Computed values

tin sesquiselenide (Sn2Se3) [R-3m] by DFT (LDA) (remark: without LO-TO splitting) => highest zone-center phonon frequency 207 cm-1
Tl2HfBr2I4 [C2/m] by DFT (LDA) (remark: without LO-TO splitting) => highest zone-center phonon frequency 214 cm-1
zinc bismuth telluride ZnBiTe [Pmn21], on the lattice of NiBiTe by SevenNet-0 (machine-learned potential) (remark: without LO-TO splitting) => highest zone-center phonon frequency 203 cm-1
LuTaN2O [Ima2], on the lattice of LaTaN2O by DFT-PBEsol (remark: without LO-TO splitting) => highest zone-center phonon frequency 822 cm-1
L21 CrCo2Al, +1% biaxial strain in the (001) plane by DFT (r2SCAN) (remark: without LO-TO splitting) => highest zone-center phonon frequency 362 cm-1
SnSTe [I212121], -3% uniaxial strain along [100] by DFT (r2SCAN) (remark: without LO-TO splitting) => highest zone-center phonon frequency 325 cm-1
CsLi2BiBr6 [R-3], +1% biaxial strain in the (10-10) plane by DFT-PBEsol (remark: without LO-TO splitting) => highest zone-center phonon frequency 253 cm-1
CdZn3S4 [Amm2], +1.6% biaxial strain in the (001) plane by DFT-PBEsol (remark: without LO-TO splitting) => highest zone-center phonon frequency 325 cm-1
Ga4AlP3As2 [R3m], +3% biaxial strain in the (10-10) plane by DFT-PBEsol (remark: without LO-TO splitting) => highest zone-center phonon frequency 406 cm-1
Ba2VSbO6 [Fm-3m] by DFT (r2SCAN) (remark: doubtful: the run may have ended in a false, metastable or unconverged electronic or spin state; without LO-TO splitting) => highest zone-center phonon frequency 762 cm-1
ytterbium nickel silicide YbNi2Si2 [I4/mmm], -0.75% biaxial strain in the (100) plane by DFT-PBEsol (remark: without LO-TO splitting) => highest zone-center phonon frequency 405 cm-1
HfSTe [P3m1] by rVV10 (remark: without LO-TO splitting) => highest zone-center phonon frequency 284 cm-1
Ta5Ru [C2/m] by hybrid DFT (HSE06) (remark: without LO-TO splitting) => highest zone-center phonon frequency 211 cm-1
Cd-Al compound Cd8Al [I4/mmm] by SevenNet-l3i5 (machine-learned potential) (remark: without LO-TO splitting) => highest zone-center phonon frequency 118 cm-1
SrCuSn3 [I4mm] by MACE-MPA-0 (machine-learned potential) (remark: without LO-TO splitting) => highest zone-center phonon frequency 178 cm-1
calcium yttrium indium oxide CaY2InO [P4/mmm] by SevenNet-0 (machine-learned potential) (remark: without LO-TO splitting) => highest zone-center phonon frequency 232 cm-1
SrRuO3 [Imma] by PET-OMat-S (machine-learned potential) (remark: without LO-TO splitting) => highest zone-center phonon frequency 620 cm-1
Sc6Bi3TeSe2 [C2/m] by hybrid DFT (HSE06) (remark: without LO-TO splitting) => highest zone-center phonon frequency 228 cm-1
InGa2P2As [I-4m2], at 1.5 GPa by DFT (r2SCAN) (remark: without LO-TO splitting) => highest zone-center phonon frequency 363 cm-1
MnP-type PdSi [Pnma], -1.2% uniaxial strain along [001] by DFT (r2SCAN) (remark: without LO-TO splitting) => highest zone-center phonon frequency 381 cm-1
scandium indium gallium nitride ScIn2GaN4 [C2/m], +1.5% biaxial strain in the (010) plane by DFT (r2SCAN) (remark: without LO-TO splitting) => highest zone-center phonon frequency 602 cm-1
tin carbide Sn7C [Pmm2] by DFT-PBEsol (remark: without LO-TO splitting) => highest zone-center phonon frequency 491 cm-1
Zr-Au-Cu-Al compound ZrAuCuAl [F-43m] by SOGGA11 (remark: without LO-TO splitting) => highest zone-center phonon frequency 213 cm-1
HgGaAlSeTe3 [P1] by HSEsol (remark: without LO-TO splitting) => highest zone-center phonon frequency 354 cm-1
Ti3Te [Cmcm] by MACE-MPA-0 (machine-learned potential) (remark: without LO-TO splitting) => highest zone-center phonon frequency 208 cm-1
hafnium gallium nitride Hf2GaN [R-3m] by PET-OMat-S (machine-learned potential) (remark: without LO-TO splitting) => highest zone-center phonon frequency 527 cm-1
body-centered cubic sulphur hexafluoride, at 4 GPa by DFT (LDA) (remark: without LO-TO splitting) => highest zone-center phonon frequency 896 cm-1
Pt5SiP [P4/mmm] by DFT-PBEsol (remark: without LO-TO splitting) => highest zone-center phonon frequency 371 cm-1
Zr-Ag-Al compound ZrAgAl [P-6m2], +0.75% uniaxial strain along [0001] by DFT (r2SCAN) (remark: without LO-TO splitting) => highest zone-center phonon frequency 312 cm-1
lithium lanthanum aluminum oxide Li2LaAlO4 [I-42m], +2.4% biaxial strain in the (110) plane by DFT-PBEsol (remark: without LO-TO splitting) => highest zone-center phonon frequency 668 cm-1
Mg-Zr-Ru compound MgZrRu4 [F-43m], on the lattice of MgZrCo4 by DFT-PBEsol (remark: without LO-TO splitting) => highest zone-center phonon frequency 488 cm-1
Ga5AlAs4Sb2 [Pmm2], on the lattice of Ga5AlP4Sb2 by hybrid DFT (HSE06) (remark: without LO-TO splitting) => highest zone-center phonon frequency 387 cm-1